Computed values

Crystal  Symmetry  Theory  K$_0$ [GPa]
GeSi$_3$Sn$_2$  Cm  GFN1-xTB (tight binding)  74
Cl$_4$H$_8$LiNa$_3$O$_4$  C2/m  SevenNet-0 (machine-learned potential)  20
IrCoGe2  P21  DFT-PBEsol  139
Cd3Mg2ZnS4Se2  P3m1  SevenNet-0 (machine-learned potential)  51
C$_2$Ge$_2$Si$_{11}$Sn  Cm  MACE-MPA-0 (machine-learned potential)  68
LaNb$_2$O$_8$Y  C2  DFT-r2SCAN  132
InGaS3  R3c  DFT-PBEsol  82
CaZn2Cu3  Cmmm  PET-MAD-S 1.6 (machine-learned potential)  82
AsBaNi$_2$P  I4mm  PET-OMat-S (machine-learned potential)  68
AsIn$_4$O$_{10}$P  P1  DFT-PBE  77
AlIn$_3$N$_6$Sc$_2$  Cm  DFT-r2SCAN  152
AsIn$_3$PSb  Cm  PET-OMat-S (machine-learned potential)  46